molybdenum (Mo) in Im-3m, pair of substitutional chlorine (replacing molybdenum) and interstitial nitrogen atoms, 108-site supercell, pair distance 2.41 Å, no shared host neighbors, N coordinated to 5 Mo; DFT (r2SCAN); minimum N-Mo distance 1.98 Å